Simulation summary

We ran r2SCAN on a (013)-oriented Sr2Cu2In surface (Immm) and found that its surface energy is 0.74 J/m2.